Calculated properties

crystal, system, theory, remark, Ed (any lasting lattice damage) [eV], "Ed (Frenkel defect, not necessarily of the primary knock-on atom) [eV]"
tungsten disulfide, "S recoil, 2H polytype, coordinated by 3 W, 150-atom supercell, T = 0 K, r2SCAN+rVV10 lattice parameters, recoil direction about 3° from [000-1] and 128° from the direction to a bonded neighbor, impact parameter 0.2 Å with the W atom 4.7 Å ahead", r2SCAN molecular dynamics, not checked against measurements; not every stronger kick left damage, 8.69, 8.69
molybdenum disulfide, "Mo recoil, 2H polytype, coordinated by 6 S, 150-atom supercell, T = 0 K, r2SCAN+rVV10 lattice parameters, recoil direction about 3° from [0001] and 48° from the direction to a bonded neighbor, impact parameter 0.2 Å with the S atom 4.7 Å ahead", r2SCAN molecular dynamics, not checked against measurements, 15.0, 15.0